r2SCAN meta-GGA run on intermetallic Ti2NbIn (space group Fm-3m, cubic), point defect Pb_In, 1 out of 8 finished: energy of substitution = 0.3 eV
HSE06 hybrid DFT run on Sr2CaNAs (space group Imma, orthorhombic), point defect C_As, 1 out of 6 finished: energy of substitution = 6.3 eV
r2SCAN+D3(BJ)-ATM run on CsRb2YI6 (space group R3), Br substituting for I (site 1 of 2), 1 in 18 (remark: doubtful: it includes the strain energy of another functional's geometry) finished: energy of substitution = -0.6 eV
GGA-PBEsol run on aluminum carbide (Al2C) (space group P6_3/mmc, hexagonal), point defect Zn_Al, 1 out of 36 finished: energy of substitution = 1.2 eV